LaY$_{2}$Co$_{2}$ in C2/c by r²SCAN+SOC -> MCA constant 0.070 MJ/m³, magnetic anisotropy energy (MAE) 0.026 meV per magnetic atom
WCoPt$_{2}$ in I4/mmm by r²SCAN+SOC -> MCA constant 2.23 MJ/m³, magnetic anisotropy energy (MAE) 0.79 meV per magnetic atom
Mn$_{2}$GaCr$_{3}$O$_{8}$ in R$\bar{3}$m by r²SCAN+SOC -> MCA constant -0.16 MJ/m³, magnetic anisotropy energy (MAE) -0.030 meV per magnetic atom
Sc$_{2}$Mn$_{3}$Ir in P6$_{3}$/mmc by r²SCAN+SOC -> MCA constant 7.05 MJ/m³, magnetic anisotropy energy (MAE) 1.4 meV per magnetic atom, μ₀H_K 61 T, magnetic hardness parameter κ 10.22, upper bound on (BH)_max 17 kJ/m³
VCuAu$_{2}$ in P4/mmm by r²SCAN+SOC -> MCA constant -0.78 MJ/m³, magnetic anisotropy energy (MAE) -0.30 meV per magnetic atom
Ba$_{3}$CrS$_{5}$ in P6$_{3}$/mcm by r²SCAN+SOC -> MCA constant -0.039 MJ/m³, magnetic anisotropy energy (MAE) -0.054 meV per magnetic atom
Sc$_{2}$CrPd$_{9}$ in P4/mmm by r²SCAN+SOC -> MCA constant 0.18 MJ/m³, magnetic anisotropy energy (MAE) 0.21 meV per magnetic atom
Ac$_{2}$FeInO$_{6}$ in C2/m by r²SCAN+SOC -> MCA constant 0.14 MJ/m³
shandite-type Ni$_{3}$Tl$_{2}$S$_{2}$ by r²SCAN+SOC -> MCA constant -2.65 MJ/m³, magnetic anisotropy energy (MAE) -0.67 meV per magnetic atom, spin magnetization 0.07 T
NbV2Se6 in C2/m by r²SCAN+SOC -> MCA constant 0.25 MJ/m³, magnetic anisotropy energy (MAE) 0.15 meV per magnetic atom
Ni$_{2}$Rh$_{4}$Zn in C2/m by r²SCAN+SOC -> MCA constant 0.62 MJ/m³, magnetic anisotropy energy (MAE) 0.058 meV per magnetic atom, μ₀H_K 3.3 T, magnetic hardness parameter κ 1.84, upper bound on (BH)_max 46 kJ/m³
NbMnFeSn in F$\bar{4}$3m by r²SCAN+SOC -> MCA constant 0.059 MJ/m³, magnetic anisotropy energy (MAE) 0.011 meV per magnetic atom